Simulation summary

rev-vdW-DF2 run on reaction Al(dmap)Cl* → AlCl* + dmap* on Al/Cu-terminated θ-CuAl2(101), dmap: 1-dimethylamino-2-propoxide (remark: this method puts whole depositions too far uphill) finished: reaction energy (each species adsorbed separately) = 0.62 eV
r2SCAN+rVV10//rev-vdW-DF2 run on reaction AlH(acac)* → Al(acac)* + H* on Al-terminated NiAl(100), acac: acetylacetonate (remark: this method puts whole depositions too far uphill) finished: reaction energy (each species adsorbed separately) = 0.31 eV
RPBE//rev-vdW-DF2 run on reaction Ir(CH2CHCHCH2)(Cp)* + H* → Ir(CH2CHCHCH2)* + CpH* on Ir(100) (remark: this method puts whole depositions too far uphill) finished: reaction energy (each species adsorbed separately) = -3.02 eV
rev-vdW-DF2 run on F atom transfer from adsorbed Al(C2H5)2F to the Al-terminated Ni2Al3(10-11) surface, leaving Al(C2H5)2* (remark: this method puts whole depositions too far uphill) finished: reaction energy (each species adsorbed separately) = 0.07 eV
r2SCAN+rVV10//rev-vdW-DF2 run on splitting of adsorbed SiH3CH3 into adsorbed SiH2CH3 and one hydrogen adatom on Si-terminated NbSi2(10-12) with silicon predeposited at an areal density of 13.7 atoms/nm², surface cell area 1.53 nm² (remark: not checked against measurements; the layer has a lower arrangement that the search missed) finished: reaction energy (each species adsorbed separately) = -1.04 eV
RPBE//r2SCAN+rVV10 run on clean GaAs(001)-β2(2×4), reaction PH2C(CH3)3(g) → PHC(CH3)3* + H* (dissociative adsorption) at the two atoms of one dimer (bare As and bare As), the dimer is a top one, 2.55 nm² cell (remark: not checked against measurements) finished: reaction energy (from the separated reactants to the product) = 0.61 eV
rev-vdW-DF2//r2SCAN+rVV10 run on α-cristobalite SiO2(101) with 4.9 Q3 silanols (single Si-OH) per nm², reaction O-WCl4* + N2H4 → O-WCl3(NHNH2)* + HCl (co-reactant's ligand exchange; following O-H* + WCl5 → O-WCl4* + HCl; the grafted W is bonded to one O and one OH of the surface), 1.63 nm² surface cell (remark: not checked against measurements; other bonds change too) finished: reaction energy (from the separated reactants to the separated products) = 0.01 eV, reaction energy (from the separated reactants to the adsorbed products, before desorption) = -0.63 eV, desorption energy of the gaseous product = 0.64 eV
r2SCAN+rVV10//rev-vdW-DF2 run on Br atom transfer from adsorbed MoBr4 to the Si-terminated Mo5Si3(110) surface, leaving MoBr3* (remark: this method puts whole depositions too far uphill) finished: reaction energy (each species adsorbed separately) = -2.31 eV